Within DFT (LDA), Br substituting for S in Na2Al2SSe3 (space group C2) (1 in 6) (remark: doubtful: it includes the strain energy of another functional's geometry) is found to have a ΔE_sub of 1.77 eV.